Simulation summary

## rhombohedral PtBi2Se (space group R-3m)
TM results
near-Fermi-level density of states (DOS, window half-width ≈ 0.2 eV): 0.512 states/eV per atom
Fermi-surface average of vF: 8.899 10⁵ m/s

## Ba2CuO3 (space group Immm), (100) surface, 9.4 Å film
r²SCAN results
near-Fermi-level density of states (DOS, window half-width ≈ 0.2 eV): 0.243 states/eV per atom

## La2NTe (space group P4/nmm)
WC results
near-Fermi-level density of states (DOS, window half-width ≈ 0.2 eV): 0.463 states/eV per atom

## TiCoGe (space group Pnma), (100) surface, 6.1 Å film
BEEF-vdW results
near-Fermi-level density of states (DOS, window half-width ≈ 0.2 eV): 0.688 states/eV per atom

## hexagonal Hf2As(10-10) slab (space group P-62m), 6.2 Å film
GGA-PBEsol results
near-Fermi-level density of states (DOS, window half-width ≈ 0.2 eV): 0.880 states/eV per atom

## tetragonal YScSi (space group I4/mmm)
GGA-PBEsol results
near-Fermi-level density of states (DOS, window half-width ≈ 0.2 eV): 1.300 states/eV per atom
Voigt–Reuss–Hill shear modulus: 49.93 GPa
Young's modulus (Voigt–Reuss–Hill average): 123.2 GPa
C11: 120.8 GPa
C12: 55.86 GPa
C13: 39.37 GPa

## Ca4PtAu, (101) slab, about 12 Å thick ({111} on the underlying cubic axes), with Mg for the outermost Ca
HSEsol+SOC results
near-Fermi-level density of states (DOS, window half-width ≈ 0.2 eV): 0.330 states/eV per atom

## Ag4Cu5, (001) slab, about 12 Å thick ({531} on the underlying cubic axes), with Rh for the outermost Ag
optB88-vdW results
near-Fermi-level density of states (DOS, window half-width ≈ 0.2 eV): 0.477 states/eV per atom

## orthorhombic Pd4Ge(100) slab (space group Cmmm), 6.0 Å film
r²SCAN results
remark: doubtful
near-Fermi-level density of states (DOS, window half-width ≈ 0.2 eV): 0.472 states/eV per atom

## Pt7SnSb2 (space group I4/mmm)
GGA-PBEsol results
near-Fermi-level density of states (DOS, window half-width ≈ 0.2 eV): 0.242 states/eV per atom
Voigt–Reuss–Hill shear modulus: 63.41 GPa
Young's modulus (Voigt–Reuss–Hill average): 171.5 GPa
C11: 252.7 GPa
C12: 173.1 GPa
C13: 159.6 GPa

## cubic RuPtP(110) slab (space group F-43m), 11.8 Å film
r²SCAN results
remark: doubtful
near-Fermi-level density of states (DOS, window half-width ≈ 0.2 eV): 0.488 states/eV per atom

## cubic MoZn3(111) slab (space group Pm-3m), 11.0 Å film
rev-vdW-DF2 results
near-Fermi-level density of states (DOS, window half-width ≈ 0.2 eV): 0.561 states/eV per atom